Formula & System & Theory & Remark & Result \\
\hline
indium zinc oxide (amorphous, 1 In per 3 Zn) & O atom (bonded to 4 Zn; 2.57 Å from the defect) at interstitial H (charge -1; as a hydroxyl; nearest metals Zn at 2.3 Å, Zn at 2.5 Å, Zn at 2.6 Å, In at 2.7 Å and Zn at 3.0 Å) & r²SCAN & such values missed their lab check; a learned potential made the glass; it may ionize in a larger cell; metals trap two of the electrons, and in HSE06 such forms are almost never as stable as charge +1 & ¹⁷O quadrupole coupling C_Q (eQV_zz/h) -2.98 MHz; quadrupolar asymmetry 0.40 \\
indium gallium oxide (amorphous, 2 In per 1 Ga) & O atom (bonded to 3 In and 1 Ga; to 4 In and 1 Ga without the defect; 2.87 Å from the defect) at an O vacancy holding two H (charge +2; as one H on metal and a hydroxyl; the missing O was bonded to 4 In; nearest metals In at 2.1 Å, In at 2.2 Å, In at 2.3 Å, In at 2.6 Å and In at 3.6 Å) & HSE06 on r2SCAN geometries & such values missed their lab check; a learned potential made the glass & ¹⁷O quadrupole coupling C_Q (eQV_zz/h) 0.89 MHz \\
InGaZnO$_{4}$ in the amorphous phase & O atom (bonded to 2 In and 1 Ga; 3.74 Å from the defect) at an O vacancy (charge 0; the missing O was bonded to 1 Ga and 3 Zn; nearest metals Ga at 1.5 Å, Zn at 1.5 Å, Zn at 2.6 Å, Zn at 2.7 Å and Ga at 3.6 Å) & LAK on r2SCAN geometries & such values missed their lab check; a learned potential made the glass & ¹⁷O quadrupole coupling C_Q (eQV_zz/h) 4.84 MHz \\
amorphous Ga-Zn oxide (Ga:Zn = 5:1) & O atom (bonded to 2 Ga and 1 Zn; 3.55 Å from the defect) at interstitial H (charge -1; as H on metal; nearest metals Ga at 1.5 Å, Ga at 1.8 Å, Ga at 3.0 Å, Ga at 3.1 Å and Ga at 3.2 Å) & LAK on r2SCAN geometries & such values missed their lab check; a learned potential made the glass; usually not the lowest form at this charge & ¹⁷O quadrupole coupling C_Q (eQV_zz/h) 4.81 MHz \\